Si vacancy with added H near the interface of SiO2 on Si0.75Ge0.25(001) strained to Si, 0.9 Å into the Si0.75Ge0.25 from interface 1 | DFT-r2SCAN (remark: one site in one model; the defect moves or rebonds away from this site; includes a wider rearrangement of the stack; the passivant doesn't stay bonded at the defect; not checked against measurements) | passivation energy referenced to molecular H2 (negative = exothermic, EF at mid-gap of Si0.75Ge0.25) -0.65 eV
Ge DB (back bonds: 2 Ge, 1 O) + H near the GeO2/Ge(001) interface, 0.8 Å into the Ge from interface 1 | HISS (remark: one site in one model; a lower structure may be missing; not checked against measurements) | defect passivation energy with chemical potentials set by H2 molecules (Fermi energy at Ge midgap, negative if exothermic) -0.80 eV
a Ga vacancy with added H near the interface of Al2O3 on GaN(0001), 3.4 Å into the GaN from interface 1, the Ga face, (0001), of GaN against Al2O3 | DFT-r2SCAN (remark: one site in one model; the defect moves or rebonds away from this site; includes a wider rearrangement of the stack; not checked against measurements) | passivation energy referenced to molecular H2 (negative = exothermic, EF at mid-gap of GaN) -2.31 eV
an O vacancy with added 2 H near the interface of orthorhombic HfO2(100) on amorphous SiO2, 0.7 Å into the orthorhombic HfO2 from interface 1 | HISS (remark: one site in one model; a lower state of another sort isn't counted; not checked against measurements) | passivation energy E_pass (H2-molecule reference, negative = exothermic) at midgap Fermi level of orthorhombic HfO2 -0.87 eV
Si on Ga's site with added H near the interface of Al2O3 on Al0.25Ga0.75N(0001), 3.4 Å into the Al0.25Ga0.75N from interface 1, the Ga face, (0001), of Al0.25Ga0.75N against Al2O3 | DFT-r2SCAN (remark: one site in one model; the passivant doesn't stay bonded at the defect; not checked against measurements) | passivation energy referenced to molecular H2 (negative = exothermic, EF at mid-gap of Al0.25Ga0.75N) 1.32 eV
H-decorated V_O near the interface of SiO2 on relaxed (unstrained) Si0.25Ge0.75(001), 0.0 Å into the amorphous SiO2 from interface 1 | HISS (remark: one site in one model; not checked against measurements) | passivation energy referenced to molecular H2 (negative = exothermic, EF at mid-gap of Si0.25Ge0.75) 1.06 eV
C replacing O, plus added H, near the interface of an amorphous Al2O3 layer on amorphous In3GaZn2O8, 2.3 Å into the amorphous In3GaZn2O8 from interface 1 | HISS (remark: one site in one model; includes a wider rearrangement of the stack; an unsure charge correction; the passivant doesn't stay bonded at the defect; its depth differs with its charge; not checked against measurements) | passivation energy with respect to molecular H2 for EF at midgap of amorphous In3GaZn2O8 (exothermic < 0) -1.95 eV
O vacancy decorated with 2 H atoms in the interfacial region of Al2SiO5 on GaN(0001), 0.8 Å into the amorphous Al2SiO5 from interface 1, the Ga face, (0001), of GaN against Al2SiO5 | DFT-HSE06 (remark: one site in one model; a lower structure may be missing; not checked against measurements) | passivation energy referenced to molecular H2 (negative = exothermic, EF at mid-gap of GaN) -1.39 eV
missing gallium atom with 3 added H near the interface of amorphous SiO2 on amorphous InGaZnO4, 2.6 Å into the amorphous InGaZnO4 from interface 1 | HISS (remark: one site in one model; includes a wider rearrangement of the stack; not checked against measurements) | passivation energy with respect to molecular H2 for EF at midgap of amorphous InGaZnO4 (exothermic < 0) -7.43 eV